Calculated properties

According to hybrid DFT (HSE06), K3Pr2TbSe6 (C2/m) (remark: 4f levels left out) has a calculated bandgap energy of 2.64 eV.
At the DFT (r2SCAN) level, MgCu9Sb2 (R-3m) shows a calculated bandgap energy of 0.00 eV.
According to r²SCAN+U, CoPO4 (cobalt(III) phosphate) (Pna21, no. 33) has a calculated bandgap energy of 1.79 eV.
At the DFT (r2SCAN) level, SrRh4As3 (P4/mmm, no. 123) shows a calculated bandgap energy of 0.00 eV.
According to DFT (r2SCAN), Ti3Sb2 (Pnma, no. 62) has a calculated bandgap energy of 0.00 eV.
At the r²SCAN+rVV10 level, CdSnSbAs (R3m, no. 160) shows a calculated bandgap energy of 0.00 eV.
According to hybrid DFT (HSE06), Ba2Pd(AsO4)2 (C2/m, no. 12) has a calculated bandgap energy of 3.67 eV.
According to hybrid DFT (HSE06), Li4NpO5 (I4/m, no. 87) has a calculated bandgap energy of 4.05 eV.
According to r²SCAN+rVV10, FrTmHgSe3 (Cmcm, no. 63) (remark: 4f levels left out) has a calculated bandgap energy of 1.77 eV.
According to DFT (r2SCAN), CoPt9Zn2 (P4/mmm, no. 123) has a calculated bandgap energy of 0.00 eV.
According to hybrid DFT (HSE06), Bi2CoTiO6 (P21/c, no. 14) has a calculated bandgap energy of 3.17 eV.
At the r²SCAN+rVV10 level, Sr2Ca2Bi2Se (I4/mmm, no. 139) shows a calculated bandgap energy of 0.96 eV.
At the hybrid DFT (HSE06) level, CaMgSnCl6 (P-31c) shows a calculated bandgap energy of 4.43 eV.
At the hybrid DFT (HSE06) level, Ba4TiP4 (P42/nmc, no. 137) shows a calculated bandgap energy of 1.31 eV.
At the hybrid DFT (HSE06) level, SrNdCuSe2S (Cmcm, no. 63) (remark: 4f levels left out) shows a calculated bandgap energy of 1.79 eV.
According to hybrid DFT (HSE06), IrAsS (Pmn21, no. 31) has a calculated bandgap energy of 1.73 eV.
According to hybrid DFT (HSE06), CuGaZrTe3 (P21/m, no. 11) has a calculated bandgap energy of 0.21 eV.
At the hybrid DFT (HSE06) level, Sr6Co3ScO12 (P1) shows a calculated bandgap energy of 2.83 eV.
According to hybrid DFT (HSE06), AgNb2O6 (P21/c, no. 14) has a calculated bandgap energy of 1.92 eV.
At the hybrid DFT (HSE06) level, LiTl2MoF6 (Fm-3m, no. 225) shows a calculated bandgap energy of 3.46 eV.
According to DFT (r2SCAN), Sr3Zn8Ga3 (C2/m, no. 12) has a calculated bandgap energy of 0.00 eV.
At the DFT (r2SCAN) level, Nb5VRh2 (P-4m2, no. 115) shows a calculated bandgap energy of 0.00 eV.
At the r²SCAN+rVV10 level, CsErTa6Cl18 (P-31c, no. 163) (remark: 4f levels left out) shows a calculated bandgap energy of 1.39 eV.
According to hybrid DFT (HSE06), SrB2O4 (strontium metaborate) (Cc, no. 9) has a calculated bandgap energy of 7.48 eV.
At the hybrid DFT (HSE06) level, Ca2AgScTe4 (P2/m, no. 10) shows a calculated bandgap energy of 0.86 eV.
At the DFT (r2SCAN) level, Fr5OsO6 (C2/m, no. 12) shows a calculated bandgap energy of 0.13 eV.
At the DFT (r2SCAN) level, Sc3NbPd12 (P4/mmm) shows a calculated bandgap energy of 0.00 eV.
According to DFT (r2SCAN), Ag2HgAuF8 (P-1) has a calculated bandgap energy of 0.00 eV.
According to hybrid DFT (HSE06), Y3CoSn2 (Pnma) has a calculated bandgap energy of 0.00 eV.
According to hybrid DFT (HSE06), Cs2DyLuS4 (P-3m1, no. 164) (remark: 4f levels left out) has a calculated bandgap energy of 3.03 eV.
According to r²SCAN+U, CoV3O8 (P1, no. 1) has a calculated bandgap energy of 0.85 eV.
According to DFT (r2SCAN), Sr2Pt3InSn4 (P-4m2, no. 115) has a calculated bandgap energy of 0.00 eV.